Formula  Space group  Functional  Calculated VBM–CBM gap [eV]
AlGa$_5$N$_4$Sb$_2$  Pmm2  HSE06  0.00